Computed values

We ran DFT-r2SCAN on an In-for-C substitution in silicon carbodiimide nitride (Si2CN4) [Aea2, no. 41] and found that its distance between In and its nearest neighbor N in the -1 charge state is 1.90 Å, its off-center distance of the In dopant, charge state -1 is 1.02 Å, its distance between In and its nearest neighbor N in the -2 charge state is 2.01 Å, its off-center distance of the In dopant, charge state -2 is 1.20 Å, its distance between In and its nearest neighbor N in the -3 charge state is 1.99 Å and its off-center distance of the In dopant, charge state -3 is 1.24 Å.